Calculated properties

Formula; Symmetry; System; Functional; Remark; Result
gas-phase abstraction reaction of Al(C₂H₅)₃ with NH₂ to give Al(CH₃CH)(C₂H₅)₂ and NH₃; -; -; PBE0-D3(BJ)//ωB97X-D3(BJ); "the same calculation in ωB97M-V missed its lab check on activation energies; the saddle lies below the separated products"; doublet TS enthalpy relative to isolated reactants (T = 298 K) -78.9 kJ/mol
a-HfO₂, initially bare, after adding HF at 10.0 nm⁻²; -; recoil ejection of HF from the surface, kick along the outward normal to the group HF as a whole, which has 1 F-Hf bond to the surface and whose F lies 1.84 Å below the highest atom, 1.19 nm² cell at 0 K, one trajectory after a recoil of 1.57 eV; r2SCAN molecular dynamics; "may be off, as the trajectory didn't conserve energy well; a learned potential made the glass"; "HF restoring force (t = 13.3 fs) 0.58 eV/Å; HF restoring force (t = 28.3 fs) 0.58 eV/Å; HF restoring force (t = 44.8 fs) 0.66 eV/Å; HF restoring force (t = 65.8 fs) 0.46 eV/Å; HF restoring force (t = 92.8 fs) 0.27 eV/Å; HF restoring force (t = 125.8 fs) 0.13 eV/Å"
amorphous In-Ga-Zn oxide (In:Ga:Zn = 1:2:1); -; "O atom (bonded to 1 In, 2 Ga and 1 Zn; 2.87 Å from the defect) at interstitial H (charge -1; as a hydroxyl; nearest metals Zn at 2.3 Å, Ga at 2.6 Å, In at 2.7 Å, In at 2.7 Å and In at 2.8 Å)"; r2SCAN; "not checked against measurements; a learned potential made the glass; metals trap two of the electrons, and in HSE06 such forms are almost never as stable as charge +1; includes a lasting rearrangement of the glass; without the cell's charged background, about 0.2 eV higher per unit of positive charge; with the core hole its sign may differ"; "initial-state contribution to the O 1s binding energy shift from the average over O atoms in the defect-free film 0.71 eV; initial-state chemical shift of the O 1s XPS binding energy from the same atom's defect-free value 0.09 eV"
amorphous ternary oxide containing gallium and zinc in a mole ratio of 1 to 5; -; "Zn atom (bonded to 4 O; 3.54 Å from the defect) at interstitial H (charge -1; as H on metal; nearest metals Zn at 1.7 Å, Zn at 1.7 Å, Zn at 2.2 Å, Zn at 2.8 Å and Zn at 3.4 Å)"; LAK on r2SCAN geometries; "such values missed their lab check; a learned potential made the glass; usually not the lowest form at this charge"; electric quadrupole interaction constant C_Q(⁶⁷Zn) 16.7 MHz
cuprite (cuprous oxide); -; substitutional niobium impurity at the copper site (Nb_Cu); r2SCAN with HSE06 band edges; "a charge may not be stable; a further charge may be stable"; lower limit of the stable charge states -2 e
β-phase Si₃N₄(0001) at coverages of 6.0 NH₂ nm⁻² and 6.0 NH nm⁻²; -; "reaction N-H* + N-InMe2* → (N)2InMe* + CH4 (later ligand exchange; following N-H* + InMe3 → N-InMe2* + CH4; the grafted In is bonded to one N and two NH2 of the surface), 1.50 nm² cell"; r2SCAN+rVV10; this method missed its lab check on barriers; "energy barrier 1.27 eV; reverse energy barrier from the product state before desorption 1.62 eV"
rutile SnO2; P42/mnm; Pd on Sn's site, charge -1, spin 1/2, about C2h symmetry, nucleus: Sn with 6 O at 1.99 to 2.08 Å, 3.72 Å from the atom with the most spin, mean of 2 alike; HSE06; "rough, as it's sensitive to the k-mesh; the isotropic part lacks core polarization"; "principal ¹¹⁹Sn hyperfine coupling constant of smallest magnitude -49.8 MHz; ¹¹⁹Sn hyperfine A-tensor eigenvalue with the second-largest absolute value -51.0 MHz; tin-119 hyperfine tensor eigenvalue with the largest absolute value -66.6 MHz"
amorphous ternary oxide containing gallium and zinc in a mole ratio of 2 to 1; -; "Zn atom (bonded to 4 O; 3.25 Å from the defect) at interstitial H (charge +1; as a hydroxyl; nearest metals Ga at 2.5 Å, Zn at 2.6 Å, Ga at 3.2 Å, Zn at 3.3 Å and Ga at 3.3 Å)"; LAK on r2SCAN geometries; "such values missed their lab check; a learned potential made the glass; includes a lasting rearrangement of the glass; the sign means little, as η is near 1"; electric quadrupole interaction constant C_Q(⁶⁷Zn) 12.9 MHz
(101)-oriented alpha-cristobalite SiO₂ with 4.9 Q3 Si-OH surface sites per nm²; -; band of the O-H stretch of weakly hydrogen-bonded OH bonded to Si (one mode per cell) at the reacting site after the step O-SiMe3* + GaMe3 → O-GaMe2* + SiMe4 (earlier: SiMe3(NMe2) binds at O-H and loses NMe2 as HNMe2), 1.6 nm² cell; rev-vdW-DF2; the product may have lower forms; average length of the stretching bonds 0.986 angstrom
TiSi₂(s) growth from the gas-phase reactants TiF₄ + 6 SiH₃Cl with SiF₄, 3 SiH₂Cl₂ and 6 H₂ as gaseous by-products; -; -; ωB97M-V with measured sublimation enthalpies and rev-vdW-DF2's formation energy of the solid; this method missed its lab check; 298 K reaction enthalpy -2.73 eV
additional Ta atom in F-doped silica glass (SiOF) with 7% F; -; charge +3, Fermi level at mid-gap, mean over cells' lowest sites; HSE06 on r2SCAN geometries; "not checked against measurements; the glass is a bond-switching model"; insertion energy relative to an isolated Ta atom -1.03 eV
4H-silicon carbide; -; complex of a substitutional vanadium impurity at the silicon site and a substitutional fluorine impurity at the carbon site, 4H polytype, charge +2, spin 1, on the hexagonal site of C and the quasi-cubic site of Si, about C1 symmetry, nucleus: F with 1 Si at 1.86 Å and 1 V at 2.06 Å, part of the defect, 2.06 Å from the atom with the most spin; PBEsol on HSE06 geometries; in a test radical the isotropic part was over 25% off the all-electron value; "isotropic ¹⁹F hyperfine coupling constant 60.2 MHz; axial component b of the fluorine-19 hyperfine interaction (A∥ = a_iso + 2b) -12.1 MHz"
wurtzite-phase Al₀.₆₇Sc₀.₃₃N(0001) layer between two tungsten (110) contacts held at the same potential; -; 8 cation planes thick, ordered alloy with zigzag chains of the rarer cation, bcc W strained to fit the film, abrupt single-domain model, with 1 N added for each outermost cation at its top interface, polarized toward the top interface; r2SCAN+rVV10; not checked against measurements; internal electric field along the film normal (positive along the polarization) 5.2 MV/cm
Mo((CH3)3CN)2 adsorbed on Mo/Si-terminated tetragonal MoSi2(110); -; -; RPBE//rev-vdW-DF2; the same calculation in rev-vdW-DF2 missed its lab check; energy of formation from Mo(s), CH₄(g), NH₃(g) and H₂(g) 7.39 eV
Si₀.₅Ge₀.₅(100)-(2×1) with one Cl per dimer atom; -; etch step H(g) → H (on its neighbour Si), with the surface's Si-Si parted (the first reaction of H• near the Si-Si back bond of (*Ge)(*GeCl)(*Si)SiCl), 1.22 nm² cell; RPBE//r2SCAN+rVV10; "r2SCAN+rVV10 missed its lab check on barriers; a lower path may exist; another bond may react more easily; one random arrangement of the alloy; semilocal DFT tends to lower or remove radicals' barriers; the saddle may be that of another motion"; "activation barrier relative to the adsorbed state 0.13 eV; energy of the transition state relative to the isolated reactants 0.20 eV; reverse activation energy 1.01 eV; E_a,overall (largest rise from any state to a later one) 0.20 eV"
diamond-cubic Ge; Fd-3m; Al on Ge's site next to C on Ge's site, at the measured lattice, charge -1, C3v symmetry; RPBE; -; Al–C bond length at the defect (64-site supercell, single k-point) 2.050 angstrom
amorphous In-Ga oxide (In:Ga = 1:1); -; "O atom (neighbours In at 2.04 Å (which has 5 O), In at 2.07 Å (5 O), In at 2.10 Å (5 O); 2.58 Å from the defect) at an O vacancy (charge +2; the missing O was bonded to 3 In and 1 Ga; nearest metals In at 2.4 Å, In at 2.5 Å, Ga at 2.7 Å, In at 2.7 Å and Ga at 3.2 Å), 1 eV broadening, energy scale calibrated to ZnO's measured peak"; r2SCAN with half a core hole; "such values missed their lab check; a learned potential made the glass; the structure isn't a minimum in HSE06"; "onset energy of the oxygen K-edge NEXAFS spectrum at the 0.25 Mb level 531.17 eV; spectral centroid E_c of the oxygen K-edge absorption in the range 528 to 548 eV 538.54 eV; O K-edge XAS peak position (1st of 4 peaks) 533.8 eV; energy position of oxygen K-edge XANES peak 2 of 4 535.4 eV; O K-edge XANES peak position (peak 3 of 4) 539.1 eV; position of the 4th of 4 absorption peaks at the O K edge 546.4 eV"
pristine Ru(0001); -; one impact of a neutral 50 eV Ar atom, incident along the normal, on a line that passes 0.77 Å from Ru at the top and 1.30 Å from Ru 2.0 Å below the top, slab at 0 K; r2SCAN molecular dynamics; "not checked against measurements; one trajectory, not a mean"; "count of broken slab bonds among the remaining atoms after relaxation 9; number of bonds formed in the slab between the remaining atoms after relaxation 4"
an antiparallel bilayer of CdCl2 on GaSe with its upper layer shifted 7/12 of the cell's long diagonal from AbbA AcB stacking; -; sites lettered from the bottom, anions in capitals, strained to a common lattice, AbbA BaC is at 1/3; r2SCAN+rVV10; not checked against measurements; "relative energy ΔE referenced to AbbA BaC stacking 9.18 meV per unit cell; vertical distance between the nearest atomic planes of adjacent layers 3.227 angstrom; electrostatic potential jump from the vacuum below to the vacuum above 58.0 mV"
amorphous ternary oxide containing indium and gallium in a mole ratio of 2 to 1; -; "O atom (bonded to 3 In; 2.82 Å from the defect) at an O vacancy holding one H (charge -1; as H on metal; the missing O was bonded to 2 In and 1 Ga; nearest metals In at 1.9 Å, In at 2.0 Å, Ga at 2.8 Å, In at 3.4 Å and In at 3.4 Å)"; r2SCAN; "not checked against measurements; a learned potential made the glass; it may ionize in a larger cell; metals trap two of the electrons, and in HSE06 such forms are almost never as stable as charge +1; includes a lasting rearrangement of the glass; without the cell's charged background, about 0.2 eV higher per unit of positive charge; with the core hole its sign may differ"; "initial-state contribution to the O 1s binding energy shift from the average over O atoms in the defect-free film -0.24 eV; initial-state chemical shift of the O 1s XPS binding energy from the same atom's defect-free value 0.00 eV"
single N atom on free-standing 1L h-BN with a single B vacancy rimmed by 3 substitutional O atoms; -; -; HSE06-D3(BJ) on r2SCAN+rVV10 geometries; "barely checked against measurements; a lower state that displaces an atom of the sheet isn't counted"; atomic binding energy at the strongest binding site (free-atom reference, exothermic positive) 0.43 eV
Si(100)-(2×1), with one H on each dimer atom; -; reaction Si-H* + Ta(OEt)5 → Si-Ta(OEt)4* + EtOH (ligand exchange on a hydrogen-ended surface), 1.18 nm² cell; r2SCAN+rVV10; its k-points omit Γ, so the gap may be too wide; "vacuum-referenced highest occupied level of the unreacted slab -5.25 eV; lowest unoccupied eigenvalue of the slab prior to the step (E_vac = 0) -3.56 eV; vacuum-referenced highest occupied level of the reacted slab once any volatile product has desorbed -4.68 eV; post-reaction slab LUMO (vs. vacuum, any volatile product removed) -2.99 eV"
cleavage of the Ge–O bond by aqueous HF₂⁻ in the Ge(OH)-OGeOH cluster model of GeO; -; 3 further explicit waters, etchant at 1 mol/L, an alternative to the lowest path found, associative path; PBE0-D3(BJ)/SMD//B3LYP-D4; "this method missed its lab check; rough, as a constrained structure stands in for a saddle"; Gibbs free energy barrier at 25 °C (largest rise from the reactants or any preceding minimum) 64.2 kJ/mol
AuAl2; Fm-3m; Sc on Au's site, rich limits set by the pure elements or spontaneous vacancies, ignoring other compounds; RPBE on r2SCAN geometries; not checked against measurements; "Sc impurity formation energy in the Au-rich limit, referenced to bulk Sc 2.91 eV; Sc impurity formation energy in the Al-rich limit, referenced to bulk Sc 1.66 eV"
the aqueous cleavage of the Si-O bond of Si(OH)2F-OSi(OH)3 (a cluster model of SiO2) by HF2⁻; -; 1 further explicit water, etchant at 1 mol/L, associative path; DLPNO-CCSD(T)/CBS//B3LYP-D4 plus ωB97M-V/SMD solvation; "this method missed its lab check; with so few waters the separated reactants lie too high, so the etchant seems too reactive"; "ΔG(separated reactants → reactant complex) at 25 °C -6.8 kJ/mol; ΔG‡(TS1) vs. separated reactants (Si–F formation, 25 °C) 18.6 kJ/mol; ΔG of the adduct intermediate with respect to the separate reactants at 25 °C -2.8 kJ/mol; free-energy change from the separated reactants to the second transition state (Si–O bond scission accompanied by hydrogen transfer) at 25 °C 31.8 kJ/mol; ΔG of the product complex vs. separated reactants (25 °C) -24.3 kJ/mol"
bixbyite indium oxide; Ia3̄, cubic; substitutional lithium impurity at the indium site (Li_In), charge 0, C2 symmetry, atom: the defect's Li, with 6 O as neighbours; r2SCAN; -; "largest eigenvalue of the on-site force-constant matrix (all other atoms held fixed) 3.87 eV/Å²; on-site force constant along the intermediate principal axis (all other atoms fixed) 2.89 eV/Å²; lowest eigenvalue of the single-atom Hessian (all other atoms frozen) 1.48 eV/Å²"
Al(CH₃)* dissociation into Al* and CH₃* on Rh(100); -; -; harmonic transition-state theory on RPBE//rev-vdW-DF2; -; "log₁₀ of the forward rate constant k_f (s⁻¹) at 200 °C 1.9; log₁₀ of the forward rate constant k_f (s⁻¹) at 300 °C 3.7; log₁₀ of the forward rate constant k_f (s⁻¹) at 400 °C 4.9; log10 of the reverse rate coefficient in s⁻¹ per surface site at 300 °C, for unit coverages of the reacting species 10.4"
cubic boron arsenide; -; substitutional yttrium impurity at the boron site (Y_B), neutral, Y relaxed off the site, like an interstitial beside a vacancy; r2SCAN + T-matrix; not checked against measurements; lowest phonon scattering resonance frequency (sharp or broad) from phase-shift analysis 2.6 THz
ordered Ga₀.₈₇₅Al₀.₁₂₅As; F4̄3m, cubic; substitutional platinum impurity at the aluminum site (Pt_Al), an ordered alloy; r2SCAN with HSE06 band edges; -; "ZPL position for hole capture by a center of charge -1 0.79 eV; lattice relaxation energy for hole capture by the -1 charge state 0.08 eV; 300 K emission peak width (FWHM) for capture of a VBM hole by the -1 charge state 0.15 eV"
non-crystalline In–Ga–Zn oxide with [In]:[Ga]:[Zn] = 1:1:4; -; "O atom (bonded to 3 Zn; 3.13 Å from the defect) at an O vacancy with one H 3.8 Å away (charge -1; as H on metal; the missing O was bonded to 1 In, 1 Ga and 2 Zn; the metals nearest to the vacant site are Zn at 1.6 Å, In at 1.6 Å, Zn at 2.1 Å, Zn at 2.4 Å and Ga at 2.9 Å)"; r2SCAN; "not checked against measurements; a learned potential made the glass; it may ionize in a larger cell; metals trap two of the electrons, and in HSE06 such forms are almost never as stable as charge +1; without the cell's charged background, about 0.2 eV higher per unit of positive charge; with the core hole its sign may differ"; "initial-state contribution to the O 1s binding energy shift from the average over O atoms in the defect-free film -0.60 eV; initial-state chemical shift of the O 1s XPS binding energy from the same atom's defect-free value -0.13 eV"
c-boron nitride; -; substitutional chromium impurity at the boron site (Cr_B), charge -2, spin 5/2, about Td symmetry, nucleus: N with 3 B at 1.48 Å and 1 Cr at 1.88 Å, 1.88 Å from the atom with the most spin, mean of 4 alike; HSE06; -; "isotropic part of the nitrogen-14 hyperfine tensor -2.27 MHz; axial part b of the ¹⁴N hyperfine interaction (A∥ = a_iso + 2b) 0.25 MHz; e²Qq/h (¹⁴N) -3.00 MHz; electric field gradient asymmetry parameter 0.00; local spin population from Voronoi analysis 0.073 electrons; site-projected net spin of s character (PAW sphere) -0.004 electrons"
extra Tl atom in porous organosilicate dielectric (SiCOH) with 2 CH3 : 3 Si; -; charge +2, Fermi level at mid-gap, mean over cells' lowest sites; DD-PBE0 on r2SCAN geometries; "not checked against measurements; the glass is a bond-switching model"; insertion energy relative to an isolated Tl atom 1.30 eV